Calculated properties

DFT (r2SCAN) gives the uranium silicide USi (Cmcm) a V/N of 20.0 Å³ per atom.
DFT-PBE gives HoB2C (Pbam) a K_0 of 183 GPa.